Crystal  System  Theory  Remark  log₁₀ of the uptake-rate ratio of TiN(100) to SiO2 at 250 °C  log₁₀ of the uptake-rate ratio of TiN(100) to SiO2 at 350 °C
clean TiN(100) versus amorphous SiO2 with a surface OH density of 4.1 per nm²  initial uptake of bis(cyclopentadienyl)ruthenium after the inhibitor butylphosphonic acid (100 Pa; a layer with a one-molecule gap in each cell wherever it stays), p_precursor = 10 Pa  transition-state theory on optB88-vdW//r2SCAN+rVV10 (no better than guessing on published processes)  r2SCAN+rVV10 missed its lab check on sticking probabilities; first steps on ideal surfaces, not a film's selectivity; one patch of a glass that a learned potential made; the slab has a lower form; this approach missed its lab check on selectivity; uptake on TiN(100) may be too low  -9.8  -8.2